Calculated properties

gas-phase oxidative addition CoCp(CO) + CH3CH2I → Co(C2H5)CpI(CO) by PBE0-D3(BJ)//ωB97X-D3(BJ) (remark: the same calculation in ωB97M-V missed its lab check on activation energies; spin-contaminated; backside and radical paths weren't searched) → ΔH‡(298 K) relative to separated reactants on the singlet surface 73.3 kJ mol⁻¹
amorphous Ga-Zn-O with Ga:Zn = 1:5, O atom (neighbours Ga at 1.86 Å (which has 3 O), Zn at 2.02 Å (4 O), Zn at 2.07 Å (4 O), Zn at 2.10 Å (4 O); 2.69 Å from the defect) at an O vacancy (charge +1; the missing O was bonded to 2 Ga and 1 Zn; nearest metals Ga at 1.8 Å, Ga at 2.0 Å, Zn at 2.6 Å, Zn at 3.0 Å and Zn at 3.4 Å) by HSE06 on r2SCAN geometries (remark: not checked against measurements; a learned potential made the glass; this form is never the stable one in HSE06) → ¹⁷O a_iso -32.0 MHz, ¹⁷O hyperfine coupling Axx (smallest-magnitude principal value) -22.6 MHz, principal ¹⁷O hyperfine coupling constant of intermediate magnitude -22.8 MHz, largest-magnitude principal value of the ¹⁷O hyperfine tensor -50.6 MHz
slab model of the orthorhombic Pca21 Hf0.5Zr0.5O2 (110) surface (free-standing, 16 cation layers), c-axis polarization, alternating hafnium and zirconium planes, uncovered surfaces by r2SCAN+rVV10 (remark: not checked against measurements) → mean cation Bader charge QB in cation layer 7 from the surface, averaged over the upper and lower faces 2.67 e, mean cation Bader charge QB in cation layer 8 from the surface, averaged over the upper and lower faces 2.67 e
pre-reaction complex of the gas-phase oxidative addition Co(CO)3 + Si2H6 → Co(SiH3)2(CO)3, multiplicity = 2 by ωB97X-D3(BJ) → scissile Si–Si bond distance 2.33 Å, breaking Si–Si bond order from Mayer analysis 0.93, r(Co–Si) for the shorter of the bonds formed in the reaction 2.36 Å, bond order from Mayer analysis of the shorter Co–Si bond formed on going from reactants to products 0.58, r(Co–Si) for the longer of the bonds formed in the reaction 3.50 Å, MBO of the longer Co–Si bond formed by the reaction 0.05